MgZr3 in Pm-3m, (111) surface, 7.7 Å film / EAM (force field) / specific surface energy: 1.32 J m⁻²
L10 NiCu in P4/mmm, (101) surface, 6.0 Å film / DFT-PBE (remark: doubtful: it includes the strain energy of another functional's geometry) / specific surface energy: 1.88 J m⁻²